Q: What does r2SCAN+rVV10 give for the band of the symmetric O-C stretch of CH bonded to two O (one mode per cell) at the reacting site after the step O-Ru(C5H5)* + HCOOH → O-Ru(O2CH)* + CpH (earlier: RuCp2 binds at O-H and loses Cp as CpH) on (101) surface of α-cristobalite SiO2 with 4.9 Q³ silanols/nm² (1.6 nm² per periodic cell) (remark: such values missed their lab check in r2SCAN+rVV10; the product may have lower forms)?
A: The harmonic frequency is 1365 cm-1 and the harmonic frequency ω of the deuterated analog (D for H) is 1328 cm-1.